{"compound": "AlN (aluminum nitride)", "system": "Ti_Al–Zr_Al pair, charge -1, spin 1/2, about Cs symmetry, nucleus: N with 2 Al at 1.80 Å, 1 Ti at 2.05 Å and 1 Zr at 2.09 Å, 2.09 Å from the atom with the most spin", "method": "DD-PBE0 on HSE06 geometries", "remark": "the ground state is unsure", "¹⁴N Fermi contact hyperfine constant [MHz]": -2.19, "axial part b of the ¹⁴N hyperfine interaction (A∥ = a_iso + 2b) [MHz]": 1.20, "¹⁴N nuclear quadrupole coupling constant [MHz]": -0.99, "local spin population from Voronoi analysis [electrons]": 0.040}